- B27 SiTi, +0.8% (100) biaxial strain: SCAN mean density of states in a window of roughly ±0.2 eV centred on E<sub>F</sub> 0.278 states/eV per atom, total energy per atom referenced to zero strain 1.688 meV/atom, mean in-plane stress σ<sub>∥</sub> (positive = tensile) 2.641 GPa
- CW [Cmcm], using the WB cell parameters: r2SCAN meta-GGA mean density of states in a window of roughly ±0.2 eV centred on E<sub>F</sub> 0.403 states/eV per atom, mean Fermi velocity ⟨v<sub>F</sub>⟩ 6.401 10⁵ m/s
- BaAuO2 [P63/mmc], +2.25% shear strain between [0001] and [11-20]: r2SCAN meta-GGA mean density of states in a window of roughly ±0.2 eV centred on E<sub>F</sub> 1.556 states/eV per atom, total energy per atom referenced to zero strain 0.199 meV/atom, shearing stress (τ) 0.119 GPa
- PtRh<sub>4</sub>Ti<sub>5</sub> [P4/mmm]: optB88-vdW mean density of states in a window of roughly ±0.2 eV centred on E<sub>F</sub> 1.226 states/eV per atom
- GaY<sub>2</sub> [I4/mmm]: optPBE-vdW mean density of states in a window of roughly ±0.2 eV centred on E<sub>F</sub> 0.931 states/eV per atom, mean Fermi velocity ⟨v<sub>F</sub>⟩ 2.624 10⁵ m/s
- ZnZr [P-3m1], using the MgZr cell parameters: DFT (PBEsol) (remark: doubtful: a control may not isolate what it is meant to, or may not be quite as described) mean density of states in a window of roughly ±0.2 eV centred on E<sub>F</sub> 1.087 states/eV per atom, mean Fermi velocity ⟨v<sub>F</sub>⟩ 2.634 10⁵ m/s, Drude ħω_p (rms average over x, y and z) 3.977 eV, ab-plane unscreened plasma frequency 3.949 eV, Drude plasma energy ħω_p along the c axis 4.032 eV, ρ<sub>0λ</sub> averaged over transport directions 11.37 10⁻¹⁶ Ω m²
- Th2NBiO [P3m1]: r2SCAN meta-GGA mean density of states in a window of roughly ±0.2 eV centred on E<sub>F</sub> 0.135 states/eV per atom
- AgBiCu [I4mm]: optB86b-vdW mean density of states in a window of roughly ±0.2 eV centred on E<sub>F</sub> 0.289 states/eV per atom, mean Fermi velocity ⟨v<sub>F</sub>⟩ 10.73 10⁵ m/s
- ordered Mg<sub>0.5</sub>Zn<sub>0.5</sub>Cu [P4/mmm]: HSE06 hybrid DFT mean density of states in a window of roughly ±0.2 eV centred on E<sub>F</sub> 0.217 states/eV per atom
- CaTi2Ga4 [I4/mmm]: AM05 (remark: doubtful: the average over energy may be far from the value at the Fermi level itself, and can even change the other way) mean density of states in a window of roughly ±0.2 eV centred on E<sub>F</sub> 0.774 states/eV per atom
- AlFe<sub>2</sub>Mn [Fm-3m], using the MnFe<sub>2</sub>Ga cell parameters: DFT (PBEsol) mean density of states in a window of roughly ±0.2 eV centred on E<sub>F</sub> 0.501 states/eV per atom, mean Fermi velocity ⟨v<sub>F</sub>⟩ 1.137 10⁵ m/s, spin polarization near the Fermi level 79.00 %, max. atomic spin moment m<sub>s</sub> 2.213 μ_B
- CNbSiZr [P6<sub>3</sub>mc]: DFT (PBEsol) mean density of states in a window of roughly ±0.2 eV centred on E<sub>F</sub> 0.516 states/eV per atom
- HgNZr<sub>2</sub> [Cmcm]: optB88-vdW mean density of states in a window of roughly ±0.2 eV centred on E<sub>F</sub> 0.544 states/eV per atom
- TiHfZr2 [Cmmm]: HSE12s mean density of states in a window of roughly ±0.2 eV centred on E<sub>F</sub> 1.204 states/eV per atom, mean Fermi velocity ⟨v<sub>F</sub>⟩ 4.513 10⁵ m/s
- Se<sub>4</sub>Sn<sub>3</sub>Te<sub>2</sub> [P-3m1]: optB86b-vdW mean density of states in a window of roughly ±0.2 eV centred on E<sub>F</sub> 0.236 states/eV per atom
- ordered V<sub>3</sub>W<sub>0.5</sub>Mo<sub>0.5</sub> [P4/mmm]: DFT-LDA mean density of states in a window of roughly ±0.2 eV centred on E<sub>F</sub> 1.322 states/eV per atom
- GaHf<sub>2</sub>N [R3m], at p = 5 GPa: DFT-LDA mean density of states in a window of roughly ±0.2 eV centred on E<sub>F</sub> 0.344 states/eV per atom, mean Fermi velocity ⟨v<sub>F</sub>⟩ 5.058 10⁵ m/s
- AgMg<sub>2</sub>Pt [Fm-3m]: DFT-LDA mean density of states in a window of roughly ±0.2 eV centred on E<sub>F</sub> 0.307 states/eV per atom, mean Fermi velocity ⟨v<sub>F</sub>⟩ 10.56 10⁵ m/s
- Pb<sub>3</sub>Pt<sub>5</sub> [Cmmm]: DFT (PBEsol) mean density of states in a window of roughly ±0.2 eV centred on E<sub>F</sub> 0.548 states/eV per atom
- D022 Pd<sub>3</sub>V [I4/mmm]: r2SCAN+rVV10 mean density of states in a window of roughly ±0.2 eV centred on E<sub>F</sub> 0.808 states/eV per atom, mean Fermi velocity ⟨v<sub>F</sub>⟩ 3.343 10⁵ m/s, spin polarization near the Fermi level 43.34 %, max. atomic spin moment m<sub>s</sub> 1.448 μ_B
- Ge<sub>2</sub>Mo<sub>2</sub>TaTi [P4mm]: DFT (PBEsol) mean density of states in a window of roughly ±0.2 eV centred on E<sub>F</sub> 0.730 states/eV per atom
- CdY2Ag [P4/mmm], on the lattice of MgY2Ag: HSE06 hybrid DFT mean density of states in a window of roughly ±0.2 eV centred on E<sub>F</sub> 0.635 states/eV per atom, mean Fermi velocity ⟨v<sub>F</sub>⟩ 4.902 10⁵ m/s
- Hf<sub>3</sub>W<sub>2</sub> [R-3m]: r2SCAN meta-GGA mean density of states in a window of roughly ±0.2 eV centred on E<sub>F</sub> 0.686 states/eV per atom
- ordered AlSnSe<sub>1.5</sub>S<sub>0.5</sub> [Fmm2], [010] axis strained uniaxially by -4.5%: HISS mean density of states in a window of roughly ±0.2 eV centred on E<sub>F</sub> 0.193 states/eV per atom, total energy per atom referenced to zero strain 5.822 meV/atom, uniaxial stress (tension positive) -1.908 GPa